Computed values

Crystal	Symmetry	Case	Functional	Remark	Result
AlRh	Pm-3m, #221	vacancy-mediated In diffusion, at a Rh lattice site with a paired Rh vacancy, rich limits bounded by the pure elements or by spontaneously forming vacancies, no competing compounds included	PBEsol on r2SCAN geometries	the same calculation in r2SCAN missed its lab check; may not be converged with the cell's size; an upper bound; diffusion in real samples may be far faster	activation energy of diffusion with equilibrium vacancies, Rh-rich 5.08 eV; activation energy of diffusion with equilibrium vacancies, Al-rich 3.15 eV
MoP	P-6m2, #187	vacancy-mediated Ca diffusion, at a Mo lattice site with a paired Mo vacancy, rich limits bounded by the pure elements or by spontaneously forming vacancies, no competing compounds included	RPBE on r2SCAN geometries	the same calculation in r2SCAN missed its lab check; a structure wasn't relaxed in its final electronic state; diffusion in real samples may be far faster	activation energy of diffusion with equilibrium vacancies, Mo-rich 5.56 eV; activation energy of diffusion with equilibrium vacancies, P-rich 4.31 eV
VN	P-6m2	Bi migration by the vacancy mechanism, on V's site, paired with a vacancy of V, rich limits set by the pure elements or spontaneous vacancies, ignoring other compounds	RPBE on r2SCAN geometries	the same calculation in r2SCAN missed its lab check; a structure wasn't relaxed in its final electronic state; diffusion in real samples may be far faster	activation energy of diffusion with equilibrium vacancies, V-rich 5.84 eV; activation energy of diffusion with equilibrium vacancies, N-rich 3.90 eV